DFT results

Ir3Ge4 (R-3m, No. 166); MACE-MPA-0 (machine-learned potential); G_VRH 40.50 GPa; modulus of elasticity (Hill average) 111.8 GPa; elastic stiffness c11 168.4 GPa; elastic stiffness c12 133.1 GPa; elastic stiffness c13 129.5 GPa; elastic stiffness c33 327.1 GPa
RhMn3Ag2 (Amm2, No. 38); PET-OMat-S (machine-learned potential) (remark: not the ground state); G_VRH 31.65 GPa; modulus of elasticity (Hill average) 85.38 GPa; Voigt-Reuss-Hill Poisson ratio ν_VRH 0.349; longitudinal sound speed in the polycrystalline material 4.009 km/s; aggregate shear-wave velocity VS 1.932 km/s; Debye temperature from elastic wave velocities 257.8 K
EuCu4Sn2 (I4/mcm, No. 140); PET-OMat-S (machine-learned potential); G_VRH 26.15 GPa; modulus of elasticity (Hill average) 70.68 GPa; elastic stiffness c11 125.1 GPa; elastic stiffness c12 56.43 GPa; elastic stiffness c13 43.25 GPa; elastic stiffness c33 182.7 GPa
SrAg2Te2 (P-3m1); HISS (remark: doubtful: the cell is unstable against strain in DFT); G_VRH 11.56 GPa; modulus of elasticity (Hill average) 31.76 GPa; elastic stiffness c11 69.47 GPa; elastic stiffness c12 29.90 GPa; elastic stiffness c13 28.32 GPa; elastic stiffness c33 67.08 GPa
Ti6PtAl2 (P-62m, No. 189); MACE-MPA-0 (machine-learned potential); G_VRH 46.70 GPa; modulus of elasticity (Hill average) 125.5 GPa; elastic stiffness c11 211.0 GPa; elastic stiffness c12 115.4 GPa; elastic stiffness c13 112.8 GPa; elastic stiffness c33 139.5 GPa
Mg6Si2NF (Fm-3m, No. 225); PET-MAD-S 1.6 (machine-learned potential); G_VRH 51.24 GPa; modulus of elasticity (Hill average) 126.5 GPa; elastic stiffness c11 156.8 GPa; elastic stiffness c12 40.51 GPa; elastic stiffness c44 47.09 GPa; Voigt-Reuss-Hill Poisson ratio ν_VRH 0.234
Fe4CoGa2 (R-3m, No. 166); MACE-MPA-0 (machine-learned potential); G_VRH 70.19 GPa; modulus of elasticity (Hill average) 182.5 GPa; elastic stiffness c11 289.6 GPa; elastic stiffness c12 117.2 GPa; elastic stiffness c13 73.35 GPa; elastic stiffness c33 266.0 GPa
YRu (Pm-3m, No. 221); PET-OMAD-S (machine-learned potential); G_VRH 37.87 GPa; modulus of elasticity (Hill average) 102.0 GPa; elastic stiffness c11 177.0 GPa; elastic stiffness c12 78.23 GPa; elastic stiffness c44 31.67 GPa; Voigt-Reuss-Hill Poisson ratio ν_VRH 0.347
Sr4TeSe3 (I4/mmm, No. 139); PET-MAD-S 1.6+D3(BJ) (machine-learned potential); G_VRH 28.65 GPa; modulus of elasticity (Hill average) 70.40 GPa; highest Gamma-point phonon wavenumber of the calculated cell 171.8 1/cm; energy relative to the P4/mmm ordering 1.086 meV/atom; Voigt-Reuss-Hill Poisson ratio ν_VRH 0.228; longitudinal sound speed in the polycrystalline material 4.181 km/s
MoMnIrGe (F-43m); SevenNet-l3i5 (machine-learned potential); G_VRH 25.51 GPa; modulus of elasticity (Hill average) 73.51 GPa; elastic stiffness c11 218.1 GPa; elastic stiffness c12 202.2 GPa; elastic stiffness c44 52.62 GPa; Voigt-Reuss-Hill Poisson ratio ν_VRH 0.441
MgCo2B2 (I4/mmm, No. 139); MACE-MPA-0 (machine-learned potential); G_VRH 100.3 GPa; modulus of elasticity (Hill average) 250.3 GPa; elastic stiffness c11 285.2 GPa; elastic stiffness c12 126.8 GPa; elastic stiffness c13 107.5 GPa; elastic stiffness c33 243.9 GPa
InSc3STe5 (Cm, No. 8); rVV10; G_VRH 16.24 GPa; modulus of elasticity (Hill average) 40.93 GPa; Voigt-Reuss-Hill Poisson ratio ν_VRH 0.261
CF2OS (P21/c); rVV10; G_VRH 3.43 GPa; modulus of elasticity (Hill average) 9.31 GPa; Voigt-Reuss-Hill Poisson ratio ν_VRH 0.358
Mo3Pt5 (Cmmm, No. 65); SevenNet-0 (machine-learned potential); G_VRH 63.24 GPa; modulus of elasticity (Hill average) 175.6 GPa; ΔE (vs. P4/mmm phase) 74.44 meV/atom; Voigt-Reuss-Hill Poisson ratio ν_VRH 0.389; longitudinal sound speed in the polycrystalline material 4.530 km/s; aggregate shear-wave velocity VS 1.934 km/s
TiPt6Sn (P4/mmm); PET-OMat-S (machine-learned potential); G_VRH 74.94 GPa; modulus of elasticity (Hill average) 200.8 GPa; elastic stiffness c11 293.8 GPa; elastic stiffness c12 172.4 GPa; elastic stiffness c13 165.9 GPa; elastic stiffness c33 287.8 GPa
Fe2Pd7 (P-31m, No. 162); EAM (force field); G_VRH 55.27 GPa; modulus of elasticity (Hill average) 151.4 GPa; elastic stiffness c11 287.5 GPa; elastic stiffness c12 158.8 GPa; elastic stiffness c13 137.6 GPa; elastic stiffness c33 302.6 GPa